At the DFT-HSE06 level, monoclinic V2Na4O7 [C2/m] shows a calculated band gap of 4.9 eV.